Calculated properties

Ni8ZnSi2 (No. 71), (123) surface, non-spin-polarized by DFT-r2SCAN => E_vac − E_F 4.96 eV
Ce5Si3 (No. 140) by DFT-r2SCAN => formation energy from the elements -0.63 eV/atom
Sr3Ge2O7 (No. 2) by r2SCAN+rVV10 => bulk modulus B 44 GPa
AuSb4Te7 (P-3m1) by r2SCAN+D4 => calculated E_g 0.00 eV
MgNb8O14 (No. 55) by DFT-r2SCAN => formation energy from the elements -2.60 eV/atom
Pb2ZrTiO6 (P4mm) by DFT-HSE06 => calculated E_g 3.47 eV
Bi24IrTe23Se24 (No. 8) by r2SCAN+rVV10 => bulk modulus B 30 GPa
LiAg40Au15 (No. 1) by DFT-r2SCAN => formation energy from the elements -0.06 eV/atom
Zn3Se2S (No. 9), (010) surface by DFT-r2SCAN => r2SCAN molecular adsorption energy of H2 -0.06 eV
Mg3MoO6 (No. 146) by HSE06 with spin-orbit coupling where it matters, at 300 K => conduction-band DOS effective mass from HSE06 6.23 m_e
GeAs2Te4 (R3m) by DFT-HSE06 => calculated E_g 0.00 eV
zinc-blende SnC by DFT-r2SCAN => calculated E_g 0.98 eV
CaC (C2/m) by rev-vdW-DF2 => V/N 21.8 Å3/atom
LaNi2AsN (No. 63), (010) surface, non-spin-polarized by DFT-r2SCAN => surface energy per unit area 1.05 J m-2
LiTeBr4 (No. 66), (100) surface by r2SCAN+rVV10 => E_vac − E_F 5.78 eV
GaBF4 (No. 121) by DFT-r2SCAN => mass per unit volume 2.82 g/cm3, ΔE vs. competing phases 31 meV/atom, crystal binding energy relative to isolated atoms 4.67 eV/atom
ZrFeIr (Imma), (013) surface by DFT-r2SCAN => E_vac − E_F 4.14 eV
MgAuIn (No. 216), (110) surface by r2SCAN+rVV10 => E_vac − E_F 4.12 eV
MgTi35 (No. 187) by DFT-r2SCAN => V/N 17.4 Å3/atom
GaTi3N2 (No. 194), (10-10) surface, slab: large by BEEF-vdW, on RPBE's structures => energy of adsorption E_ad of hydrogen at the BEEF-vdW level -0.40 eV
Gd3TlO (No. 221) by DFT-r2SCAN => mass per unit volume 10.17 g/cm3, ΔE vs. competing phases 15 meV/atom, crystal binding energy relative to isolated atoms 4.86 eV/atom, DOS at the Fermi level 0.41 per eV per atom
hexagonal TaB2, (11-22) surface by DFT-r2SCAN => E_vac − E_F 4.30 eV; vs lab value: TaB2 (P6/mmm): work function = 4.09 eV (298 K)
Pt2Ge5 (No. 15) by DFT-r2SCAN => mass per unit volume 10.06 g/cm3, ΔE vs. competing phases 113 meV/atom, crystal binding energy relative to isolated atoms 4.57 eV/atom, DOS at the Fermi level 0.22 per eV per atom
Ag2CuSbTe4 (No. 121), neutral Te vacancy defect by DFT-r2SCAN => M_tot(with vacancy) − M_tot(pristine) 0.00 μ_B